SnH3SBr3 [No. 26] was studied in r²SCAN+rVV10, where its energy spacing of the two uppermost valence bands equals 1.50 eV.
Within r²SCAN+U, Mn4NiO8 [No. 12] is found to have a net magnetic moment μ of 0.31 μB/atom.
Sn3Pd2Ca [No. 12] was studied in DFT (r2SCAN), where its theoretical E_g equals 0.00 eV.
Within DFT (r2SCAN), Zn6PdBa2 [No. 164] is found to have an interband contribution to ε_2 at 0.5 eV of 74, an interband contribution to ε_2 at 0.75 eV of 45, an interband contribution to ε_2 at 1 eV of 33, an interband contribution to ε_2 at 1.25 eV of 25, an interband contribution to ε_2 at 1.5 eV of 22 and an interband contribution to ε_2 at 2 eV of 14.
AlPt3Y2 [No. 194] was studied in DFT (r2SCAN), where its atomic volume equals 18.4 Å^3/atom.
Within r²SCAN+rVV10, AgCuCs4As2 [No. 12] is found to have a bulk-to-shear modulus ratio of 3.07, a longitudinal sound velocity of 2.40 km s⁻¹, a transverse elastic wave velocity v_t of 1.14 km s⁻¹, a mean sound speed of 1.28 km s⁻¹, a Debye temperature T_D of 117 K and a minimum lattice thermal conductivity of 0.25 W/m-K.
Within r²SCAN+U, nickel(II) chromate (NiCrO4) [No. 63] is found to have an antiferromagnetic-to-paramagnetic transition temperature of 9.9 K, a mean-field transition temperature T_MF of 33 K, a Weiss constant θ of -16 K, a spin-wave bandwidth of 8.8 meV, a speed of the fastest magnons of 3.5 km s⁻¹ and a lowest spin-wave speed c_min of 0.80 km s⁻¹. In experiments on NiCrO4 (Cmcm), the Néel temperature is 23 K (orthorhombic) and the Curie-Weiss temperature is -105 K (orthorhombic).
Within DFT (r2SCAN), Ga2SrBa8 [No. 12] is found to have a Ba 5d PDOS at E_F (states/eV/Ba atom) of 0.59, a Sr 4d PDOS at E_F (states/eV/Sr atom) of 0.47, a Ga 4s PDOS at E_F (states/eV/Ga atom) of 0.015 and a Ga 4p PDOS at E_F (states/eV/Ga atom) of 0.74.